When CuRu5Pt2Zn2 (C2) is calculated with PET-OMAD-S (machine-learned potential), the polycrystalline shear modulus in the Voigt-Reuss-Hill approximation is 96.71 GPa, the VRH-averaged elastic modulus E is 256.4 GPa, the highest Γ-point phonon frequency of the simulation cell is 245.4 cm-1, the Poisson's ratio (Voigt–Reuss–Hill average) is 0.326, the aggregate compressional wave velocity V_P is 5.279 km s⁻¹ and the polycrystalline shear wave velocity is 2.685 km s⁻¹.

When KRhSe2 (P-3m1, trigonal) is calculated with PET-MAD-S 1.6 (machine-learned potential), the polycrystalline shear modulus in the Voigt-Reuss-Hill approximation is 31.17 GPa, the VRH-averaged elastic modulus E is 79.53 GPa, the c11 is 114.0 GPa, the c12 is 42.54 GPa, the c13 is 33.12 GPa and the c33 is 91.49 GPa.

When Ta2NbWC2 (P3m1, trigonal) is calculated with PET-OMat-S (machine-learned potential), the polycrystalline shear modulus in the Voigt-Reuss-Hill approximation is 115.4 GPa, the VRH-averaged elastic modulus E is 298.9 GPa, the c11 is 428.1 GPa, the c12 is 132.1 GPa, the c13 is 158.4 GPa and the c33 is 435.8 GPa.

We ran PET-MAD-S 1.6+D3(BJ) (machine-learned potential) on Sn2GeSSe5 (Cm, monoclinic) and found that its polycrystalline shear modulus in the Voigt-Reuss-Hill approximation is 17.00 GPa, its VRH-averaged elastic modulus E is 44.31 GPa, its highest Γ-point phonon frequency of the simulation cell is 306.5 cm-1, its energy relative to the composition-weighted average of Sn3SSe5 and Ge3SSe5 in their P31m forms is 16.62 meV per atom and its Poisson's ratio (Voigt–Reuss–Hill average) is 0.304.

When BaSr3Rh2H10 (Pmm2) is calculated with PET-OMat-S (machine-learned potential), the polycrystalline shear modulus in the Voigt-Reuss-Hill approximation is 21.16 GPa, the VRH-averaged elastic modulus E is 53.53 GPa, the highest Γ-point phonon frequency of the simulation cell is 1753 cm-1, the energy relative to the composition-weighted average of Sr2RhH5 and Ba2RhH5 in their I4mm forms is 7.909 meV per atom, the Poisson's ratio (Voigt–Reuss–Hill average) is 0.265 and the aggregate compressional wave velocity V_P is 3.887 km s⁻¹.

We ran DFT-LDA on Sr3As2 (Immm, orthorhombic) and found that its polycrystalline shear modulus in the Voigt-Reuss-Hill approximation is 9.90 GPa, its VRH-averaged elastic modulus E is 26.89 GPa, its Poisson's ratio (Voigt–Reuss–Hill average) is 0.358, its aggregate compressional wave velocity V_P is 3.500 km s⁻¹, its polycrystalline shear wave velocity is 1.644 km s⁻¹ and its θ_D from elastic constants is 164.7 K.

When Mn2Pt5Zn (Pbam, orthorhombic) is calculated with MACE-MPA-0 (machine-learned potential), the polycrystalline shear modulus in the Voigt-Reuss-Hill approximation is 78.47 GPa, the VRH-averaged elastic modulus E is 210.0 GPa, the Poisson's ratio (Voigt–Reuss–Hill average) is 0.338, the aggregate compressional wave velocity V_P is 4.490 km s⁻¹, the polycrystalline shear wave velocity is 2.219 km s⁻¹ and the θ_D from elastic constants is 300.8 K.

When PbHgSSe (P3m1, trigonal) is calculated with PET-MAD-S 1.6 (machine-learned potential), the polycrystalline shear modulus in the Voigt-Reuss-Hill approximation is 12.22 GPa, the VRH-averaged elastic modulus E is 33.49 GPa, the c11 is 62.85 GPa, the c12 is 32.31 GPa, the c13 is 32.24 GPa and the c33 is 66.56 GPa.